Computed values

[r²SCAN] Pd20Te7 (R-3), point defect Ga(Pd) (site 1 of 4), sublattice concentration 1/20: substitution energy E_sub = -0.29 eV
[MS1] hP12-B2W (P63/mmc), point defect Se(B) (site 3 of 3), sublattice concentration 1/32 (remark: doubtful: it includes the strain energy of another functional's geometry): substitution energy E_sub = 4.66 eV
[LDA] LuAlO3 (Imma), Ge substituting for Al, 1 in 8 (remark: doubtful: it includes the strain energy of another functional's geometry): substitution energy E_sub = 6.87 eV
[PET-OMat-S (machine-learned potential)] Al3Ga2NiSc3 (P31m), point defect Hg(Ga), sublattice concentration 1/6: substitution energy E_sub = 0.84 eV
[MACE-MPA-0 (machine-learned potential)] Hf2IrTa (P4/mmm), point defect Pt(Ir), sublattice concentration 1/8: substitution energy E_sub = -0.31 eV
[PBEsol] Nb4ZnSnC2 (P-6m2), Li substituting for Zn, 1 in 4: substitution energy E_sub = 1.09 eV
[HSE06] Al3As2Ga3P4 (Cm), point defect Ge(Ga) (site 3 of 3), sublattice concentration 1/9 (remark: doubtful: it includes the strain energy of another functional's geometry): substitution energy E_sub = 1.90 eV
[PET-MAD-S 1.6 (machine-learned potential)] Sc10Sb3As3 (P-62m), Sn substituting for As, 1 in 6: substitution energy E_sub = 1.04 eV
[LDA] Cl6Cs2LiTl (Fm-3m), point defect Pb(Li), sublattice concentration 1/4 (remark: doubtful: it includes the strain energy of another functional's geometry): substitution energy E_sub = 2.26 eV
[PBEsol] chalcopyrite ZnSnAs2 (I-42d), Ge substituting for As, 1 in 16: substitution energy E_sub = 0.85 eV
[rVV10] SnSb2Te4 (R-3m), Al substituting for Sn, 1 in 4: substitution energy E_sub = 0.43 eV
[PBEsol] Co2AlSi2 (P-3m1), Ge substituting for Si, 1 in 18: substitution energy E_sub = 0.72 eV
[r²SCAN] Cu2K3NaP2 (Pm), point defect Ba(K) (site 2 of 3), sublattice concentration 1/12: substitution energy E_sub = -0.10 eV
[MS0] NiSi (Pmmn), point defect Pd(Ni), sublattice concentration 1/16 (remark: doubtful: it includes the strain energy of another functional's geometry): substitution energy E_sub = 0.07 eV
[optB88-vdW] Cd3Hg2Se2Te3 (Cm), Bi substituting for Te (next to 4 Cd), 1 in 9: substitution energy E_sub = 1.94 eV
[optB88-vdW] ordered PbS0.875Se0.125 (Cmmm), point defect Cl(S) (site 2 of 3), sublattice concentration 1/14 (remark: doubtful: it includes the strain energy of another functional's geometry): substitution energy E_sub = -0.24 eV
[r²SCAN] GaIn3S4Te2 (Cm), point defect N(S) (site 4 of 4), sublattice concentration 1/12: substitution energy E_sub = 3.07 eV
[HSE06] As6In7P (P1), point defect Si(As) (site 2 of 6), sublattice concentration 1/12 (remark: doubtful: it includes the strain energy of another functional's geometry): substitution energy E_sub = 1.79 eV
[HSE06] Heusler Ag2InSc, point defect Au(Ag), sublattice concentration 1/16: substitution energy E_sub = -0.73 eV
[PBEsol] BaMgPt2Zn (I-4m2), Ir substituting for Pt, 1 in 10: substitution energy E_sub = 1.31 eV
[PET-OMat-S (machine-learned potential)] VPt3S4Se4, In substituting for Pt (next to 3 S and 3 Se) in a sheet, 1 in 9: substitution energy E_sub = 0.12 eV
[r2SCAN+D3(BJ)-ATM] BaIn2Ir (R3m), point defect Ge(In) (site 2 of 2), sublattice concentration 1/16: substitution energy E_sub = -0.08 eV
[r²SCAN] ZrCo5 (F-43m), Cu substituting for Co (16-fold site), 1 in 20: substitution energy E_sub = 0.06 eV
[vdW-DF2] zinc blende MgSe, point defect Mn(Mg), sublattice concentration 1/27: substitution energy E_sub = 1.92 eV
[r2SCAN+SOC] tetragonal Si2Y, point defect Hf(Y), sublattice concentration 1/10 (remark: doubtful: it includes the strain energy of another functional's geometry): substitution energy E_sub = 1.65 eV
[PET-MAD-S 1.6 (machine-learned potential)] AsLa2Te (R3m), point defect P(Te), sublattice concentration 1/13: substitution energy E_sub = 0.85 eV
[PET-MAD-S 1.6 (machine-learned potential)] Al5Mo (P6322), point defect Zr(Mo), sublattice concentration 1/8: substitution energy E_sub = 0.45 eV
[LDA] In3Ga5P8 (Fmm2), Ge substituting for Ga (site 1 of 4), 1 in 10 (remark: doubtful: it includes the strain energy of another functional's geometry): substitution energy E_sub = 1.44 eV
[PBEsol] MgO6WZn2 (R3), point defect Al(Zn) (3-fold site), sublattice concentration 1/8: substitution energy E_sub = -2.59 eV
[LDA] AgC4NH3I (P-1), Al substituting for C (site 3 of 4), 1 in 16 (remark: doubtful: it includes the strain energy of another functional's geometry): substitution energy E_sub = 1.82 eV
[PBEsol] As2BaNi2O8 (R-3), point defect In(Ni), sublattice concentration 1/8: substitution energy E_sub = -0.72 eV
[PBEsol] AsLiSSe (Cm), point defect Si(As), sublattice concentration 1/8 (remark: doubtful: the cell's symmetry or starting geometry may have kept it from a lower structure): substitution energy E_sub = -0.23 eV